Calculated properties

| Formula | Space group | Method | Energy relative to the composition-weighted average of Cd2ZnS2Te and Cd2ZnSe2Te in their P3m1 forms [meV per atom] |
|---|---|---|---|
| Cd2ZnSeSTe | No. 8 | DFT (PBEsol) | 0.708 |